DFT (PBE) gives NiMgZn2 (space group #123) (remark: doubtful) a mean Fermi velocity of 6.983 10⁵ m/s.